formula & system & method & remark & result \\
\hline
rearranged form of amorphous InGaZnO4 with OH, after replacing 6.9 OH per nm² by Cl & reaction OH(surface) + 1/2 Cl2(g) → Cl(surface) + 1/2 O2(g) + 1/2 H2(g), 1.16 nm² cell & rev-vdW-DF2//r2SCAN+rVV10 & not checked against measurements; a rebuilt layer, which a real surface needn't reach; one patch of a glass that a learned potential made & mean reaction energy (from zero up to this coverage) 1.20 eV \\
S-substituted monoclinic HfO2(-111) (3.1 O/nm² replaced, initially bare surface) & reaction O(surface) + 1/2 S2(g) → S(surface) + 1/2 O2(g), surface unit cell of 1.31 nm² & r2SCAN+rVV10 & not checked against measurements & mean reaction energy (from zero up to this coverage) 1.51 eV \\
clean RuAl(110) surface after uptake of 1.0 S atoms/nm² & reaction S(g) → S(surface), surface unit cell of 1.00 nm² & rev-vdW-DF2//r2SCAN+rVV10 & r2SCAN+rVV10 missed its lab check; r2SCAN+rVV10's magnetism here may be an artefact & mean reaction energy (from zero up to this coverage) -5.36 eV \\
initially bare Si0.5Ge0.5(100), with buckled dimers (p(2×2)), after adsorbing 9.8 Br per nm² & reaction Br(g) → Br(surface), surface unit cell of 1.23 nm² & r2SCAN+rVV10 & this method missed its lab check on metals; a rebuilt layer, which a real surface needn't reach; one random arrangement of the alloy & mean reaction energy (from zero up to this coverage) -2.91 eV \\
clean InP(110) surface after uptake of 1.4 F atoms/nm² & reaction 1/2 F2(g) → F(surface), surface unit cell of 1.47 nm² & RPBE//r2SCAN+rVV10 & r2SCAN+rVV10 missed its lab check on metals & mean reaction energy (from zero up to this coverage) -2.80 eV \\
initially unpassivated molybdenum (110) surface with hydrogen adsorbed to an areal density of 3.6 atoms/nm² & reaction 1/2 H2(g) → H(surface), surface unit cell of 0.84 nm² & RPBE//r2SCAN+rVV10 & r2SCAN+rVV10 missed its lab check & mean reaction energy (from zero up to this coverage) -0.59 eV; mean reaction energy (from 1.2 per nm² up to this coverage) -0.59 eV \\
initially unpassivated iridium (111) surface with sulfur adsorbed to an areal density of 5.2 atoms/nm² & reaction H2S(g) → S(surface) + H2(g), surface unit cell of 0.76 nm² & RPBE//r2SCAN+rVV10 & r2SCAN+rVV10 missed its lab check & mean reaction energy (from zero up to this coverage) -1.68 eV \\
initially clean bixbyite In2O3(111) with 1.7 O atoms per nm² each replaced by 2 Br & reaction O(surface) + 2 HBr(g) → 2 Br(surface) + H2O(g), surface unit cell of 1.78 nm² & r2SCAN+rVV10 & not checked against measurements & mean reaction energy (from zero up to this coverage) -3.40 eV; mean reaction energy (from 0.6 per nm² up to this coverage) -3.28 eV \\
initially bare AlN(10-10), after replacing 2.2 N per nm² by 3 F each & reaction N(surface) + 3/2 F2(g) → 3 F(surface) + 1/2 N2(g), 0.93 nm² cell & rev-vdW-DF2//r2SCAN+rVV10 & not checked against measurements & mean reaction energy (from zero up to this coverage) -13.42 eV \\
F-substituted β-Si3N4(0001) (rearranged, initially clean, 1.3 N replaced per nm², 3 F per replaced N) & reaction N(surface) + 3 HF(g) → 3 F(surface) + NH3(g), surface unit cell of 1.50 nm² & rev-vdW-DF2//r2SCAN+rVV10 & not checked against measurements; a rebuilt layer, which a real surface needn't reach; its edge-sharing tetrahedra may be unusually reactive & mean reaction energy (from zero up to this coverage) -8.03 eV; mean reaction energy (from 0.7 per nm² up to this coverage) -8.64 eV \\
initially bare rutile SnO2(110) surface at HCl coverage of 2.3 nm⁻² & reaction HCl(g) → HCl(surface, split or whole), surface unit cell of 1.29 nm² & r2SCAN+rVV10 & not checked against measurements; sensitive to the slab's thickness & mean reaction energy (from zero up to this coverage) -2.46 eV; mean reaction energy (from 1.6 per nm² up to this coverage) -2.35 eV \\
mixed H/Br-terminated Si(100)-(2×1), made from the one-H-per-dimer-atom surface by replacing 6.8 H per nm² with Br & reaction H(surface) + 1/2 Br2(g) → Br(surface) + 1/2 H2(g), surface unit cell of 1.18 nm² & rev-vdW-DF2//r2SCAN+rVV10 & r2SCAN+rVV10 missed its lab check on metals & mean reaction energy (from zero up to this coverage) -1.29 eV \\
initially bare Ni(100), after adsorbing 1.0 N per nm² & reaction N(g) → N(surface), 0.96 nm² cell & r2SCAN+rVV10 & this method missed its lab check; its electronic state is in doubt & mean reaction energy (from zero up to this coverage) -5.98 eV \\
H-covered Ge(100) at 9.4 H atoms/nm², starting from the clean p(2×2) buckled-dimer surface & reaction H(g) → H(surface), surface unit cell of 1.28 nm² & HSE06//r2SCAN+rVV10 & r2SCAN+rVV10 missed its lab check on metals; a rebuilt layer, which a real surface needn't reach & mean reaction energy (from zero up to this coverage) -2.69 eV \\
initially bare wurtzite ZnO(10-10), after replacing 8.9 O per nm² by 2 F each & reaction O(surface) + 2 HF(g) → 2 F(surface) + H2O(g), 1.34 nm² cell & HSE06//r2SCAN+rVV10 & not checked against measurements & mean reaction energy (from zero up to this coverage) -1.38 eV; mean reaction energy (from 6.0 per nm² up to this coverage) -0.75 eV \\
initially unpassivated aluminum (100) surface with fluorine adsorbed to an areal density of 12.6 atoms/nm² & reaction F(g) → F(surface), surface unit cell of 1.27 nm² & rev-vdW-DF2//r2SCAN+rVV10 & r2SCAN+rVV10 missed its lab check; a rebuilt layer, which a real surface needn't reach & mean reaction energy (from zero up to this coverage) -5.80 eV \\
Cl-substituted hydroxylated α-Al2O3(0001), initially 15.3 bridging OH per nm², with 5.1 per nm² of them replaced by Cl & reaction OH(surface) + HCl(g) → Cl(surface) + H2O(g), surface unit cell of 1.37 nm² & rev-vdW-DF2//r2SCAN+rVV10 & not checked against measurements; a rebuilt layer, which a real surface needn't reach & mean reaction energy (from zero up to this coverage) 0.27 eV; mean reaction energy (from 0.7 per nm² up to this coverage) 0.26 eV \\
initially unpassivated palladium (110) surface with chlorine adsorbed to an areal density of 4.7 atoms/nm² & reaction 1/2 Cl2(g) → Cl(surface), surface unit cell of 0.86 nm² & RPBE//r2SCAN+rVV10 & r2SCAN+rVV10 missed its lab check; its electronic state is in doubt; r2SCAN+rVV10's magnetism here may be an artefact & mean reaction energy (from zero up to this coverage) -1.45 eV; mean reaction energy (from 2.3 per nm² up to this coverage) -1.39 eV \\
initially unpassivated rhodium (100) surface with oxygen adsorbed to an areal density of 7.0 atoms/nm² & reaction H2O(g) → O(surface) + H2(g), surface unit cell of 1.15 nm² & RPBE//r2SCAN+rVV10 & r2SCAN+rVV10 missed its lab check & mean reaction energy (from zero up to this coverage) 0.77 eV \\
S-substituted monoclinic ZrO2(-111) (0.8 O/nm² replaced, initially bare surface) & reaction O(surface) + 1/2 S2(g) → S(surface) + 1/2 O2(g), surface unit cell of 1.33 nm² & r2SCAN+rVV10 & not checked against measurements & mean reaction energy (from zero up to this coverage) 1.19 eV \\
initially unpassivated tungsten (110) surface with hydrogen adsorbed to an areal density of 4.7 atoms/nm² & reaction H(g) → H(surface), surface unit cell of 0.85 nm² & RPBE//r2SCAN+rVV10 & r2SCAN+rVV10 missed its lab check & mean reaction energy (from zero up to this coverage) -2.90 eV \\
initially unpassivated ruthenium (10-10) surface with oxygen adsorbed to an areal density of 26.2 atoms/nm² & reaction 1/2 O2(g) → O(surface), surface unit cell of 0.92 nm² & RPBE//r2SCAN+rVV10 & r2SCAN+rVV10 missed its lab check; a rebuilt layer, which a real surface needn't reach; r2SCAN+rVV10's magnetism here may be an artefact & mean reaction energy (from zero up to this coverage) -1.26 eV; mean reaction energy (from 17.4 per nm² up to this coverage) -0.61 eV \\
initially bare NiAl(110), after adsorbing 1.1 F per nm² & reaction HF(g) → F(surface) + 1/2 H2(g), 0.92 nm² cell & r2SCAN+rVV10 & this method missed its lab check & mean reaction energy (from zero up to this coverage) -0.98 eV \\
initially unpassivated copper (110) surface with oxygen adsorbed to an areal density of 1.4 atoms/nm² & reaction 1/2 O2(g) → O(surface), surface unit cell of 0.72 nm² & r2SCAN+rVV10 & this method missed its lab check & mean reaction energy (from zero up to this coverage) -1.85 eV \\